Calculated properties

A sheet of AuGaTe2 (space group Ibam) (2 layers) was studied in r2SCAN+D3(BJ), where its electron effective mass equals 0.17 electron masses.

Within SCAN+rVV10, trigonal Zr6PtSb2 (space group P31m, trigonal) is found to have a density of states within about 0.4 eV of the Fermi level of 0.688 states/eV per atom.

Within N12, the monoclinic Sc5AsSe5 (100) surface (space group C2/m, monoclinic) (5.7 Å thick layer) (remark: doubtful: it includes the strain energy of another functional's geometry) is found to have a surface energy of 1.27 J/m².

Within r²SCAN, an Al_Ge center in cubic Sr3GeO5 (space group P-43m, cubic) (1 of 4 replaced) is found to have a net spin moment of the cell of 1 μB and a largest spin moment on one atom of 0.236 μB.

The (001) surface of Ag4SiO4 (space group P42/n) (7.0 Å film) was studied in r²SCAN, where its ionization energy equals 6.41 eV.

A Zn_Ge center (next to 4 Ge, 1 Nb, 5 Si and 4 Ti) in monoclinic Ti3NbGe5Si3 (space group P2, monoclinic) (1 of 15 replaced) was studied in r2SCAN+SOC, where its density of states within about 0.4 eV of the Fermi level equals 0.336 states/eV per atom.

the tetragonal PtCuGa4 (101) surface (space group P4/mmm, tetragonal) (10.1 Å thick layer) was studied in HISS+SOC, where its calculated band gap equals 0.00 eV.

Within HSE06, the tetragonal Zr2NbPd (110) surface (space group P4/mmm, tetragonal) (4.7 Å thick layer) is found to have a calculated band gap of 0.00 eV.

Within PBEsol, cubic Mn4CoCu7Al4 (space group P-43m, cubic) is found to have a density of states within about 0.4 eV of the Fermi level of 0.460 states/eV per atom, a spin polarisation near the Fermi level of -22.84 %, a largest spin moment on one atom of 3.205 μB and an energy of mixing from MnCo2Al and MnCu2Al in the Fm-3m structure of 10.88 meV/atom.

the tetragonal TiRu4Ge3 (100) surface (space group I4/mmm, tetragonal) (6.4 Å thick layer) was studied in PBEsol, where its surface energy equals 1.82 J/m².

Within PBEsol, monoclinic Y2ScNiZn2 (space group P2/m, monoclinic) is found to have a bulk modulus of 79 GPa.

orthorhombic PtCo2Rh3Al6 (space group Cmmm, orthorhombic) was studied in optB88-vdW, where its magnetic moment equals 0.06 μB per atom.

the rhombohedral YScN2 (10-10) surface (space group R-3m, rhombohedral) (3.8 Å thick layer) was studied in r2SCAN+SOC, where its electron affinity equals 1.69 eV.

A neutral F_i center in monoclinic HPbOI (space group C2/m, monoclinic) (supercell size: 32 atoms) was studied in r2SCAN+rVV10 (remark: doubtful: the cell, or its vacuum, may be too small for this result), where its largest shift of a host atom equals 0.473 Å.

A neutral Nb-on-In antisite in HfNbIn (space group I4mm) (27-atom cell, from the pure elements) was studied in r2SCAN+D3(BJ), where its formation energy equals 0.15 eV.

Within PET-MAD-S 1.6 (machine-learned potential), a Ga_Tl center (site 1 of 2) in cubic FrTlCl3 (space group Fm-3m, cubic) (1 of 8 replaced) is found to have a substitution energy of -1.27 eV.